First-principles data

Within r2SCAN, Hg4SiS6 (#9) is found to have a shear modulus of 17.7 GPa, a Young's modulus of 46.2 GPa, a Poisson ratio of 0.31, a density of 6.47 g/cm³, a hydrostatic bulk modulus of 40.1 GPa and a universal anisotropy index of 0.08. As measured, it has a density of 6.67 g/cm³ (monoclinic).